At the r²SCAN shifted to the HSE06 gap level, Cs2Li2HfS4 [C2/m, No. 12] shows a long-wavelength index of refraction of 2.20, a high-frequency dielectric constant of 4.86, a n at 589 nm of 2.34, a long-wavelength Δn of 0.109, a birefringence at 589 nm of 0.178 and an E_onset (direct absorption, α = 1/μm) of 2.55 eV.
At the r²SCAN shifted to the HSE06 gap level, Cu2In2O5 [Pna21, No. 33] shows a long-wavelength index of refraction of 2.13, a high-frequency dielectric constant of 4.53, a n at 589 nm of 2.24, a long-wavelength Δn of 0.129, a birefringence at 589 nm of 0.167 and an E_onset (direct absorption, α = 1/μm) of 2.87 eV.
According to r²SCAN+rVV10 shifted to the HSE06 gap, KAuSe [Cmcm, No. 63] has a long-wavelength index of refraction of 2.28, a high-frequency dielectric constant of 5.21, a n at 589 nm of 2.43, a long-wavelength Δn of 0.409, a birefringence at 589 nm of 0.488 and a νd of 11.
According to r²SCAN+U shifted to the HSE06 gap, SrCa7Mn6Ti2O24 [Amm2] has a long-wavelength index of refraction of 2.47, a high-frequency dielectric constant of 6.12, a n at 589 nm of 2.72, a long-wavelength Δn of 0.046, a birefringence at 589 nm of 0.085 and an E_onset (direct absorption, α = 1/μm) of 2.52 eV.
At the r²SCAN shifted to the HSE06 gap+SOC level, Ag2PbSiS4 [I222] shows a long-wavelength index of refraction of 2.83, a high-frequency dielectric constant of 8.01, a n at 589 nm of 3.04, a long-wavelength Δn of 0.089, a birefringence at 589 nm of 0.084 and an E_onset (direct absorption, α = 1/μm) of 0.83 eV.
According to r²SCAN shifted to the HSE06 gap, Li2Tl2US4 [C2/m, No. 12] has a long-wavelength index of refraction of 2.40, a high-frequency dielectric constant of 5.78, a n at 589 nm of 2.56, a long-wavelength Δn of 0.135, a birefringence at 589 nm of 0.219 and an E_onset (direct absorption, α = 1/μm) of 2.67 eV.
At the r²SCAN+rVV10 shifted to the HSE06 gap level, LiCdAsS4 [I-4, No. 82] shows a long-wavelength index of refraction of 2.20, a high-frequency dielectric constant of 4.83, a n at 589 nm of 2.30, a long-wavelength Δn of 0.099, a birefringence at 589 nm of 0.105 and a νd of 16.
At the r²SCAN+U shifted to the HSE06 gap level, AgCoF4 [P21/c, No. 14] shows a long-wavelength index of refraction of 2.08, a high-frequency dielectric constant of 4.31, a n at 589 nm of 3.35, a long-wavelength Δn of 0.566, a birefringence at 589 nm of 1.635 and an E_onset (direct absorption, α = 1/μm) of 1.93 eV.
At the r²SCAN+rVV10 shifted to the HSE06 gap level, Hg3PuTe2F6 [C2/m, No. 12] shows a long-wavelength index of refraction of 2.39, a high-frequency dielectric constant of 5.73, a n at 589 nm of 2.56, a long-wavelength Δn of 0.149, a birefringence at 589 nm of 0.162 and an E_onset (direct absorption, α = 1/μm) of 2.63 eV.
According to r²SCAN shifted to the HSE06 gap, RbK2YF6 [P21/c, No. 14] has a long-wavelength index of refraction of 1.40, a high-frequency dielectric constant of 1.96, a n at 589 nm of 1.41, a long-wavelength Δn of 0.006, a birefringence at 589 nm of 0.006 and a νd of 97.
At the r²SCAN+rVV10 shifted to the HSE06 gap level, Rb2Ac2ZrS6 [C2/m] shows a long-wavelength index of refraction of 2.15, a high-frequency dielectric constant of 4.64, a n at 589 nm of 2.28, a long-wavelength Δn of 0.151, a birefringence at 589 nm of 0.198 and a νd of 11.
At the r²SCAN+U shifted to the HSE06 gap level, LiMn4O8 [P212121, No. 19] shows a long-wavelength index of refraction of 2.33, a high-frequency dielectric constant of 5.41, a n at 589 nm of 2.47, a long-wavelength Δn of 0.090, a birefringence at 589 nm of 0.098 and an E_onset (direct absorption, α = 1/μm) of 2.64 eV.
According to r²SCAN+U shifted to the HSE06 gap, LaPrCr2O8 [I-4m2, No. 119] has a long-wavelength index of refraction of 2.02, a high-frequency dielectric constant of 4.08, a n at 589 nm of 2.09, a long-wavelength Δn of 0.138, a birefringence at 589 nm of 0.124 and an E_onset (direct absorption, α = 1/μm) of 2.35 eV.
According to r²SCAN+U shifted to the HSE06 gap, Cs2UOI5 [I4mm, No. 107] has a long-wavelength index of refraction of 1.88, a high-frequency dielectric constant of 3.53, a n at 589 nm of 1.96, a long-wavelength Δn of 0.002, a birefringence at 589 nm of 0.009 and a νd of 11.
At the r²SCAN shifted to the HSE06 gap level, CaSe2O6 [P21/c, No. 14] shows a long-wavelength index of refraction of 1.71, a high-frequency dielectric constant of 2.92, a n at 589 nm of 1.74, a long-wavelength Δn of 0.089, a birefringence at 589 nm of 0.099 and a νd of 36.
At the r²SCAN shifted to the HSE06 gap+SOC level, Tl5SbSe4 [C2/m, No. 12] shows a long-wavelength index of refraction of 4.30, a high-frequency dielectric constant of 18.5, a n at 589 nm of 4.75, a long-wavelength Δn of 0.061, a birefringence at 589 nm of 0.798 and an E_onset (direct absorption, α = 1/μm) of 0.46 eV.